DFT results

Task: estimate the LDA result for an ultrathin sheet of monoclinic Bi2 Sb2 Se3 Te3 [Pm, monoclinic] (1-layer) (remark: doubtful: it includes the strain energy of another functional's geometry).
Answer: E_f -0.16 eV/atom

Task: estimate the WC result for monoclinic As2 Nb3 P4 Ta3 [Cm, monoclinic] (remark: doubtful: it includes the strain energy of another functional's geometry).
Answer: E_f -0.92 eV/atom

Q: What does PBEsol give for hexagonal hafnium mononitride [P63/mmc, hexagonal]?
A: The E_f is -1.95 eV/atom.
Measurements on HfN (cubic, Fm-3m) find a formation enthalpy of -369 kJ/mol, or -1.912 eV/atom (298 K).

Task: estimate the SevenNet-0+D3(BJ) (machine-learned potential) result for rhombohedral Ga1 In4 P5 [R3m, rhombohedral].
Answer: E_f -0.19 eV/atom